Simulation summary

formula & symmetry & theory & remark & me* [m_0] \\
\hline
HRhS2 & Pmn21 & LDA & doubtful & 0.29 \\
Cu₂AlInO₄ & R-3m & optB88-vdW & - & 0.60 \\